First-principles data

At the r²SCAN shifted to the HSE06 gap level, K2Mg(SeO3)2 [R-3m] shows a static index of refraction (electronic only) of 1.74, an electronic part of the relative permittivity (εel) of 3.04, a n at 589 nm of 1.77, a static electronic birefringence of 0.158, a birefringence value (Δn) at λ = 589 nm of 0.170 and an Abbe number of 44.